DFT results

With r2SCAN ΔSCF on r2SCAN+rVV10 geometries, we obtain for an O atom (in C4H10OSi; bonded to C and Si; accepting an H bond from O) of the adsorbed product of the step O-H* + O-Si(nPr)(OMe)2* → (O)2Si(nPr)(OMe)* + MeOH (earlier: Si(nPr)(OMe)3 binds at O-H and loses OMe as MeOH) on non-crystalline SiO2 carrying 4.1 OH per nm² of surface (adsorption density 0.69 nm⁻²) (remark: its lab check passed, but had no case like this; one small patch, and a learned potential made the glass; the surface is metastable, as it has a lower form; the product may have lower forms) an EB(O 1s) (adsorbate-free surface E_vac = 0, calibrated to one experimental line) of 538.47 eV, an O 1s core-level shift with respect to the substrate line of 0.27 eV, an initial-state O 1s chemical shift referenced to the substrate signal of 0.18 eV and a ΔBE_final(O 1s) vs. substrate peak of 0.09 eV.

Calculations on an O atom (bonded to Ru; one of 3 alike) of intact adsorbed RuO4 on fluorinated monoclinic HfO2(-111) surface (18.3 F/nm²) (adsorption density 0.76 nm⁻²) with r2SCAN ΔSCF on r2SCAN+rVV10 geometries (remark: its lab check passed, but had no case like this; the surface is metastable, as it has a lower form; a bond of the surface opens; less sure, as electrons probably drifted into a level that the hole pulls down) yield an EB(O 1s) (adsorbate-free surface E_vac = 0, calibrated to one experimental line) of 539.04 eV, an O 1s core-level shift with respect to the substrate line of 1.20 eV and a ΔBE_final(O 1s) vs. substrate peak of -0.57 eV.